Compound	Case	Theory	Remark	Binding energy (positive if bound) relative to 2 separate atoms of interstitial H 5.1 Å into the GaN (Fermi level at the CBM of GaN) [eV]
V_N–2H complex near the Al2SiO5/GaN(0001) interface	at a depth of 1.5 Å in GaN, measured from interface 1 between its Ga face (0001) and Al2SiO5	HSE06	one site in one model; its depth differs with its charge; not checked against measurements	3.26